{"formula": "rhombohedral Ba2TaMoO6", "sg": "#166", "xc": "r²SCAN", "volumetric mass density [g cm⁻³]": 7.79, "cohesive energy [eV per atom]": 6.44}
{"formula": "Co4O3(AsO4)2", "sg": "P-1", "xc": "r2SCAN+U", "volumetric mass density [g cm⁻³]": 5.27, "energy above the lowest-energy combination of other phases [meV per atom]": 43}
{"formula": "tetragonal ScTaIr2", "sg": "#139", "xc": "PBE", "volume [Å³/atom]": 17}
{"formula": "tetragonal Tl2CoMnCl6", "sg": "#123", "xc": "r2SCAN+U+rVV10", "volumetric mass density [g cm⁻³]": 5.11, "energy above the lowest-energy combination of other phases [meV per atom]": 18}
{"formula": "L12 FeNi3", "sg": "#221", "xc": "r²SCAN", "net magnetization [μB per atom]": 1.3, "expt.": "saturation moment per atom = 1.2 μB (Cu3Au type, ordered, approximate)"}
{"formula": "orthorhombic ordered Zr0.5Ti0.5B2", "sg": "#55", "xc": "r²SCAN", "enthalpy of formation [eV per atom]": -0.8}
{"formula": "Nb3SbTe3", "sg": "P63/m", "xc": "r2SCAN+rVV10", "net magnetization [μB per atom]": 0.0}
{"formula": "orthorhombic Ba2Sc2O5", "sg": "#46", "xc": "r²SCAN", "enthalpy of formation [eV per atom]": -3.4}